Simulation summary

formula, functional, remark, refractive index at 633 nm
non-crystalline Ga0.66Mg0.19Zn0.1In0.05O1.355, r²SCAN with HSE06's shift, a learned potential made the glass, 1.879